DFT results

- (10-11) Sc4Pt2Ag surface in R-3m, 7.9 Å thin film: BEEF-vdW work function 3.3 eV
- Y2ZrRh3 in P-3m1, (10-10) surface, 8.2 Å film: GGA-PBEsol work function 3.0 eV
- Ag2Cu3 in I4/mmm, (001) surface, 8.7 Å film: HSE work function 4.3 eV
- (100) TaGa2Al surface in I4/mmm, 7.6 Å thin film: optB88-vdW work function 4.6 eV